{"formula": "Hf4CoAg", "sg": "#123", "xc": "MACE-MPA-0 (machine-learned potential)", "volume [Å³ per atom]": 19}
{"formula": "Ti2MoWGe4Si4", "sg": "#21", "xc": "r²SCAN", "average distance from Mo to its 10 nearest neighbors [Å]": 2.715}
{"formula": "RuRh3(111)", "sg": "#221", "case": "8.7 Å film", "xc": "HSE06", "theoretical VBM–CBM gap [eV]": 0.0}
{"formula": "thortveitite-type Sc2Ge2O7", "case": "vanadium incorporated on the germanium sublattice, 12.5% V", "xc": "HSE06", "theoretical width of the largest electronic gap close to EF [eV]": 2.966, "theoretical ε(lowest unoccupied) − ε(highest occupied) [eV]": 2.966, "total magnetization of the cell [Bohr magnetons]": 1, "highest spin moment of any atom [Bohr magnetons]": 0.789}